DFT results

Formula & Symmetry & Case & Theory & Remark & Result \\
\hline
monoclinic HfO2 & - & Ba_Hf-Zr_Hf associate, charge -1, spin 1/2, about C1 symmetry, nucleus: Hf with 7 O at 1.98 to 2.31 Å, 2.29 Å from the atom with the most spin & r2SCAN on HSE06 geometries & this charge is never the stable one & Voronoi spin population of the atom -0.011 electrons \\
4H-CSi & #186 & Al_Si-Be_Si associate, 4H polytype, charge 0, spin 1/2, on the hexagonal site of Si and the quasi-cubic site of Si, about Cs symmetry, nucleus: C with 1 Be at 1.80 Å and 3 Si at 1.87 to 1.89 Å, 3.16 Å from the atom with the most spin & PBEsol on HSE06 geometries & the ground state is unsure; a mean over unlike nuclei or directions; may be spin-contaminated & Voronoi spin population of the atom 0.040 electrons \\
diamond cubic Si & Fd-3m & interstitial Ti, charge 0, spin 1, about C3v symmetry, nucleus: Ti with 10 Si at 2.43 to 2.78 Å, part of the defect and with the most spin & HSE & the ground state is unsure & Voronoi spin population of the atom 1.290 electrons; s-orbital spin population in the atom's PAW sphere 0.011 electrons; atomic p spin population ρ_p (PAW sphere) 0.014 electrons; d contribution to the site's PAW-sphere spin magnetisation 1.093 electrons \\
HfO4Zr & #7 & W_Hf-O_i associate, polar orthorhombic phase, Hf and Zr in alternate (001) planes, charge -2, spin 1, about C1 symmetry, nucleus: W with 7 O at 1.98 to 2.28 Å, part of the defect and with the most spin & HSE & - & Voronoi spin population of the atom 1.534 electrons; s-orbital spin population in the atom's PAW sphere 0.087 electrons; atomic p spin population ρ_p (PAW sphere) 0.005 electrons; d contribution to the site's PAW-sphere spin magnetisation 1.452 electrons; f-orbital spin population in the atom's PAW sphere 0.001 electrons \\